Simulation summary

formula & space group & case & theory & strain normal to the (0001) plane [%] \\
\hline
ordered Mg₀.₅Zn₀.₅SnO₃ & R3, No. 146 & +2.4% (0001) biaxial strain & GGA-PBEsol & -1.875 \\
ordered Cd₀.₂₅Zn₀.₇₅Te & P3m1, No. 156 & -2.4% (0001) biaxial strain & GGA-PBEsol & 1.476 \\
Pt3SSe5 & R3 & +1.5% biaxial strain in the (0001) plane & PBE+D3(BJ) & -2.055 \\
δ-molybdenum mononitride & P6₃mc, No. 186 & +0.5% (0001) biaxial strain & GGA-PBE & -0.302 \\
InAlN2 & P3m1 & +1.6% biaxial strain in the (0001) plane & GGA-PBEsol & -0.945 \\
ordered NdAl₀.₅Ga₀.₅O₃ & R3̄, No. 148 & +1.5% (0001) biaxial strain & GGA-PBEsol & -0.928 \\
In₆P₃As₂Sb & P3m1, No. 156 & -0.5% (0001) biaxial strain & GGA-PBEsol & 0.305 \\
Ti2VTa2C5 & R-3m & +1.5% biaxial strain in the (0001) plane & GGA-PBE & -0.937 \\